First-principles data

According to PBEsol on r2SCAN geometries, solute Cu atoms in Ni$_2$Al$_3$ (P-3m1) (chemical potentials bounded by the elemental phases or spontaneous vacancy formation, competing compounds not considered) (remark: the same calculation in r2SCAN missed its lab check) has a Ni-rich equilibrium activation enthalpy of diffusion via V_Ni, with its most stable site as the zero of energy of 5.33 eV and an activation energy for Ni-vacancy-mediated diffusion at equilibrium under Al-rich conditions, referenced to the most stable site of 3.22 eV.